Computed values

With SevenNet-l3i5+D3(BJ) (machine-learned potential), we obtain for HgTe3Zn2 (P1) (-2.4% uniaxial strain parallel to [001]) a total energy per atom referenced to zero strain of 2.014 meV/atom and a uniaxial stress (tension positive) of -0.977 GPa.
With PET-OMat-S (machine-learned potential), we obtain for GeIrMnMo (F-43m) a Hill-averaged shear modulus G_H of 90.85 GPa, a Young's modulus E in the Hill approximation of 239.5 GPa, a single-crystal elastic constant C11 of 315.1 GPa, a single-crystal elastic constant C12 of 171.4 GPa, a single-crystal elastic constant C44 of 106.2 GPa and a ν (Hill average) of 0.318.
Calculations on MoNbPt6 (P4/mmm) ((001) biaxial strain, ε = -1.5%) with LDA (VWN) yield a magnetization M of 0.11 μ_B/atom.
With MEAM (force field), we obtain for Ni5Ti (C2/m) a θ_D from elastic constants of 479.4 K.
With HSE06, we obtain for As4GaIn5P2 (P4mm) (under an applied pressure of 3 GPa) a density of states N(E) averaged over approximately E_F ± 0.4 eV of 0.374 states/eV per atom.
Calculations on LaGaO3 (lanthanum gallate) (Imma) with PBEsol yield a θ_D from elastic constants of 461.1 K.
With PBEsol, we obtain for Ge3Ru4Ti (I4/mmm) an enthalpy of formation of -0.49 eV atom⁻¹.
Calculations on HfPtTe4 (P2/m) with LDA yield a V/N of 26.7 Å^3/atom.
Calculations on BiSb3Ti2 (Fmm2) ((001) biaxial strain, ε = +0.5%) with PBEsol yield a density of states N(E) averaged over approximately E_F ± 0.2 eV of 0.365 states/eV per atom, a total energy per atom referenced to zero strain of 0.534 meV/atom and an average in-plane normal stress (+ tensile, − compressive) of 0.917 GPa.
Calculations on AlCrMn (I4mm) with LAK yield a V/N of 12.1 Å^3/atom.
Calculations on AgCdSbS4 (P1) with PBEsol yield a V/N of 24.7 Å^3/atom.
With HSE06, we obtain for K2UO4 (potassium uranate) (I4/mmm) a calculated band gap of 3.93 eV.
With r2SCAN, we obtain for AlGaMn2 (P4/mmm) a magnetization M of 1.38 μ_B/atom.
With SOGGA, we obtain for BaBiCaF (P4/nmm) (remark: doubtful) a directionally averaged hole effective mass (harmonic mean) of 0.637 m₀.
With DD-PBE0, we obtain for SiO2 (silica) (Ia-3d) ((111) biaxial strain, ε = +1.5%) a calculated band gap of 10.58 eV. Experiment gives unstrained SiO2 (amorphous) a band gap of 8.8 eV (photoconductivity threshold taken as the gap).
Calculations on BaMgLa2O5 (Immm) with TASK (remark: doubtful) yield a directionally averaged hole effective mass (harmonic mean) of 2.045 m₀.
With vdW-DF-C09, we obtain for ZrSeTe (P3m1) a calculated band gap of 0.00 eV.
Calculations on F6GaK2Li (Fm-3m) (under an applied pressure of 2.5 GPa) with HSE06 yield a calculated band gap of 9.07 eV.
Calculations on cubic perovskite barium titanate with HISS yield a calculated band gap of 3.99 eV. Experimentally, BaTiO3 (Pm-3m) has a band gap of 3.41 eV (thermal gap from high-temperature equilibrium conductivity (above 600 C), conductivity minimum vs PO2).
Calculations on AlLaOSe2 (P4/nmm) with MGGAC yield a m_e* of 1.23 m₀.
With r2SCAN, we obtain for AlGa3NP3 (Pmm2) a directionally averaged hole effective mass (harmonic mean) of 0.265 m₀.
Calculations on AgAlGeS4 (I-4) (-1% uniaxial strain parallel to [001]) with TASK yield an optical transition energy (median) of 7.464 eV.
With PET-MAD-S 1.6 (machine-learned potential), we obtain for InTi5 (Cmmm) (remark: without LO-TO splitting) a highest optical phonon frequency at Γ of 231 cm^-1.
Calculations on TaO2 (tantalum dioxide) (I4_1/a) with MACE-MPA-0 (machine-learned potential) yield a maximum zone-centre phonon frequency ω_max of the modelled cell of 668.6 cm^-1.